When La3Se2SF3 (R32) is calculated with PET-MAD-S 1.6+D3(BJ) (machine-learned potential), the polycrystalline shear modulus in the Voigt-Reuss-Hill approximation is 38.67 GPa, the Young's modulus (Voigt–Reuss–Hill average) is 100.9 GPa, the elastic constant C11 is 165.9 GPa, the elastic constant C12 is 93.32 GPa, the elastic constant C13 is 32.91 GPa and the elastic constant C33 is 141.2 GPa. We ran PET-OMAD-S (machine-learned potential) on Ga5AlAs2Sb4 (P3m1) and found that its polycrystalline shear modulus in the Voigt-Reuss-Hill approximation is 28.59 GPa, its Young's modulus (Voigt–Reuss–Hill average) is 72.50 GPa, its elastic constant C11 is 94.27 GPa, its elastic constant C12 is 32.23 GPa, its elastic constant C13 is 27.84 GPa and its elastic constant C33 is 104.6 GPa. When LuSc3In2N6 (P3m1) is calculated with PET-OMat-S (machine-learned potential), the polycrystalline shear modulus in the Voigt-Reuss-Hill approximation is 116.9 GPa, the Young's modulus (Voigt–Reuss–Hill average) is 288.5 GPa, the elastic constant C11 is 355.1 GPa, the elastic constant C12 is 103.1 GPa, the elastic constant C13 is 88.14 GPa and the elastic constant C33 is 358.9 GPa. When CaAg3Zn2 (P6/mmm) is calculated with PET-OMat-S (machine-learned potential), the polycrystalline shear modulus in the Voigt-Reuss-Hill approximation is 26.08 GPa, the Young's modulus (Voigt–Reuss–Hill average) is 68.81 GPa, the elastic constant C11 is 93.07 GPa, the elastic constant C12 is 42.03 GPa, the elastic constant C13 is 47.04 GPa and the elastic constant C33 is 116.3 GPa. We ran rigid-ion Morse (force field) on Sr2Al2O5 (C2/m) and found that its polycrystalline shear modulus in the Voigt-Reuss-Hill approximation is 55.59 GPa, its Young's modulus (Voigt–Reuss–Hill average) is 142.1 GPa, its VRH Poisson's ratio is 0.278, its v_L (polycrystal) is 6.336 km s⁻¹, its shear sound speed (polycrystalline) is 3.514 km s⁻¹ and its θ_D from elastic constants is 499.9 K. When Ni4Ag (R-3m) is calculated with PET-OMat-S (machine-learned potential), the polycrystalline shear modulus in the Voigt-Reuss-Hill approximation is 66.39 GPa, the Young's modulus (Voigt–Reuss–Hill average) is 176.1 GPa, the elastic constant C11 is 287.9 GPa, the elastic constant C12 is 132.1 GPa, the elastic constant C13 is 98.34 GPa and the elastic constant C33 is 292.0 GPa. We ran PET-MAD-S 1.6 (machine-learned potential) on TaZrWSi6 (Fmm2) and found that its polycrystalline shear modulus in the Voigt-Reuss-Hill approximation is 123.0 GPa, its Young's modulus (Voigt–Reuss–Hill average) is 290.9 GPa, its VRH Poisson's ratio is 0.183, its v_L (polycrystal) is 6.347 km s⁻¹, its shear sound speed (polycrystalline) is 3.953 km s⁻¹ and its θ_D from elastic constants is 530.1 K. We ran PET-OMat-S (machine-learned potential) on In2BC2 (I4/mmm) and found that its polycrystalline shear modulus in the Voigt-Reuss-Hill approximation is 48.85 GPa, its Young's modulus (Voigt–Reuss–Hill average) is 124.0 GPa, its elastic constant C11 is 163.9 GPa, its elastic constant C12 is 31.63 GPa, its elastic constant C13 is 45.27 GPa and its elastic constant C33 is 255.1 GPa.